Computed values

Calculations on an O atom (bonded to 1 In and 2 Ga; 3.24 Å from the defect) at an O vacancy (charge +2; the missing O was bonded to 2 In, 1 Ga and 1 Zn; nearest metals Ga at 1.6 Å, Zn at 1.9 Å, In at 2.5 Å, In at 2.7 Å and In at 3.3 Å) in amorphous In-Ga-Zn-O (In:Ga:Zn = 2:1:2) with HSE06 on r²SCAN geometries (remark: such values missed their lab check; a learned potential made the glass; includes a lasting rearrangement of the glass) yield a quadrupole coupling C_Q of ¹⁷O of 6.23 MHz.
With HSE06, we obtain for substitutional Al on the Si site in β-trisilicon tetranitride (zero net charge, N↑ − N↓ = 1) (remark: its small supercell probably lowers the symmetry) a distance from Al to N (the 3 nearest N) of 1.81 Å, a stretching force constant between Al and N (the 3 nearest N) of 14.4 eV/Å², a distance from Al to N (the 4th nearest N) of 1.90 Å and a stretching force constant between Al and N (the 4th nearest N) of 9.6 eV/Å².
Calculations on helium trapped by the carbon vacancy in tantalum(IV) carbide (Fm-3m) (3 Ta and 3 C around the helium atom) with PBEsol on rescaled r²SCAN geometries (remark: not checked against measurements) yield a binding energy of interstitial He to the vacancy (positive if they attract, without zero-point energy) of 2.12 eV and a binding energy of interstitial He to the vacancy (positive if they attract, with zero-point energy from r2SCAN) of 2.18 eV.
Calculations on the reaction Cu(hfac)(cod)(g) + 3/8 Si2H6(g) → Cu(s) + 3/4 SiH3OC(CF3)(CHC(CF3)(O))(g) + 5/8 cyclo[CH2CHCHCH2CHCHCHCH](g) + 3/8 cyclo[CHCHCHCHCHCHCHCH](g) + 3/8 C2H4(g) + 1/2 CO(g) + 3/2 HF(g) (cod: 1,5-cyclooctadiene, hfac: hexafluoroacetylacetonate) with rev-vdW-DF2 (remark: this method missed its lab check, putting depositions too far uphill) yield an electronic reaction energy of 1.28 eV, a reaction free energy with each gas at 1 bar (200 °C) of -1.08 eV, a reaction free energy with each gas at 1 bar (300 °C) of -1.53 eV and a reaction free energy with each gas at 1 bar (400 °C) of -1.98 eV.
With r2SCAN, we obtain for BAs (F-43m) with Cd on 3.12% of the B sites (1.1×10²¹ cm⁻³) (periodic array of neutral dopants, at the undoped r2SCAN lattice) (remark: not checked against measurements) a mean linear lattice strain if the cell were freed of 0.852 %, a linear lattice strain per dopant density of 7.47 Å³ and a theoretical change in the band gap from the dopants' lattice strain alone of 0.027 eV.
Calculations on the aqueous cleavage of the Si-N bond of Si(OH)3-N(SiH3)2 (a cluster model of silicon nitride) by H2O2 (keeping its O-O bond) (3 further explicit waters, etchant at 1 mol/L, associative path) with ωB97M-V/C-PCM//B3LYP-D4 (remark: this method missed its lab check; in ωB97M-V/SMD it lies below a neighboring minimum, so is no barrier from that side) yield a Gibbs energy of the first transition state relative to the separated reactants (Si-O forms and H transfer, 25 °C) of 81.1 kJ/mol.
Calculations on the band of the antisymmetric deformation of CH3 bonded to N (mixed with the antisymmetric deformation of CH3 bonded to Si; 4 modes per cell) at the reacting site before the step O-H* + O-SiMe2(NMe2)* → (O)2SiMe2* + HNMe2 (earlier: SiMe2(NMe2)2 binds at O-H and loses NMe2 as HNMe2) on hydroxylated α-Al2O3(0001) with a bridging OH density of 15.3 nm⁻² (1.4 nm² surface cell) with rev-vdW-DF2 (remark: such values missed their lab check in r2SCAN+rVV10) yield a harmonic wavenumber (intensity-weighted mean) of 1449 cm-1.
Calculations on a pair made of substitutional Zn on the Ga site and substitutional Zn on the Ga site in beta-gallium sesquioxide (charge -1, spin 1/2, on the Ga site with 4 O at a mean 1.84 Å and the Ga site with 4 O at a mean 1.84 Å, about Cs symmetry, nucleus: O with 3 Ga at 1.85 to 1.99 Å, 2.55 Å from the atom with the most spin) with HSE06 yield a net p spin on the atom (in its PAW sphere) of 0.085 electrons.
With HSE06 on r²SCAN geometries, we obtain for an O atom (bonded to 3 Ga; 2.72 Å from the defect) at interstitial H (charge +1; as a hydroxyl; nearest metals Ga at 2.4 Å, Ga at 2.5 Å, Ga at 2.6 Å, In at 2.8 Å and Ga at 2.8 Å) in amorphous In-Ga oxide (In:Ga = 1:5) (remark: such values missed their lab check; a learned potential made the glass) a quadrupole coupling C_Q of ¹⁷O of 6.01 MHz.
Calculations on the reaction AsH3(g) + CH3* → AsH2* + CH4(g) (exchange with a surface group; the molecule's H atom bonds to the surface group's C atom, and the rest of the molecule stays on the surface) at a surface In atom on otherwise clean InP(111)A-2×2 (a neighbouring P bears H, 1.80 nm² cell) with r²SCAN+rVV10 yield a Bader charge of the reacting In atom at the transition state of 1.03 e, a Bader charge of the reacting C atom at the transition state of -0.40 e, a Bader charge of the reacting As atom at the transition state of 0.29 e and a Bader charge of the reacting H atom at the transition state of 0.14 e.
With HSE06 on r²SCAN geometries, we obtain for an In atom (neighbours O at 2.09, 2.12, 2.13, 2.16 and 2.34 Å; nearest metal Ga at 3.06 Å; 4.86 Å from the defect) at an O vacancy holding one H (charge 0; as H on metal; the missing O was bonded to 1 In, 1 Ga and 1 Zn; nearest metals Zn at 1.7 Å, Ga at 2.0 Å, In at 2.6 Å, Ga at 3.1 Å and Ga at 3.3 Å) in amorphous In-Ga-Zn oxide (In:Ga:Zn = 1:2:1) (remark: a learned potential made the glass; it may ionize in a larger cell; this form is never the stable one in HSE06) a net s spin on the atom (in its PAW sphere) of 0.008 electrons, a net p spin on the atom (in its PAW sphere) of 0.001 electrons and a net d spin on the atom (in its PAW sphere) of 0.000 electrons.
Calculations on an O atom (bonded to 3 In; to 3 In and 1 Zn without the defect; 1.59 Å from the defect) at interstitial H (charge +1; as a hydroxyl; nearest metals In at 2.6 Å, In at 2.6 Å, In at 2.6 Å, In at 2.8 Å and Zn at 2.8 Å) in amorphous In-Zn-O with In:Zn = 5:1 with HSE06 on r²SCAN geometries (remark: such values missed their lab check; a learned potential made the glass; includes a lasting rearrangement of the glass) yield a quadrupole coupling C_Q of ¹⁷O of -2.73 MHz.
Calculations on an ordered alloy with tantalum at a site fraction x = 1/16 on the ruthenium sublattice of elemental ruthenium (P63/mmc) (electrically neutral P-6m2 cell of Ru15Ta, tensile test along [0001], fully relaxed apart from the imposed strain) with r2SCAN (remark: run without spin, though a magnetic state lies lower at the highest stress) yield a true tensile stress (at 1% tensile strain) of 5.49 GPa, a true tensile stress (at 2.5% tensile strain) of 13.1 GPa, a true tensile stress (at 5% tensile strain) of 24.2 GPa, a true tensile stress (at 7.5% tensile strain) of 33.4 GPa, a true tensile stress (at 8.8% tensile strain) of 37.0 GPa and a true tensile stress (at 10% tensile strain) of 39.7 GPa.
With ωB97M-V/SMD//B3LYP-D4, we obtain for the reaction of HF with GaCl2(H2O)–SbH2 (model compound for GaSb) that cleaves the Ga–Sb linkage in aqueous solution (explicit solvation by 3 further H2O, 1 mol dm⁻³ etchant, mechanism in which the metal first coordinates the new ligand) (remark: this method missed its lab check; includes the metal's uptake of water; the metal may hold too few waters) an electronic energy of the second intermediate relative to the separated reactants (with the bond whole and a new group other than water on the metal) of -19.6 kJ/mol.
With r²SCAN+rVV10, we obtain for a surface Ti atom (bonded to 5 O and H, and to C of the adsorbate; 0.7 Å below the adsorbate-free surface's top heavy atom) beside intact adsorbed AlEt3 on bare TiO2 anatase (101) surface (0.86 nm⁻² coverage) (remark: at best metastable, as a reacted form is lower) a shortest bond length Ti-O of 1.88 Å, a longest bond length Ti-O of 1.98 Å, a bond length Ti-H of 2.20 Å and a bond length Ti-C (to the adsorbate) of 2.46 Å.
With r²SCAN ΔSCF, we obtain for an Al atom (bonded to 4 O at 1.79 to 2.08 Å; 1.9 Å from the defect's centre; 2.9 Å into the amorphous Al2O3 from the electrode's outer plane) at an O vacancy (3.7 Å into the amorphous Al2O3 from the electrode's outer plane) in a stack of Mo(110)/a-Al2O3/Mo(110) (+6.2 O/nm²) (remark: atoms' shifts narrowly missed their lab check; one small model of the interface; the stack has a lower, rebuilt form; a final state screened by an electron from the metal, up to 1 eV under the poorly screened one; the frozen core made Al's shifts 12% off in test molecules) a core-level Al 2p binding-energy shift (relative to the same atom without the defect) of -0.63 eV.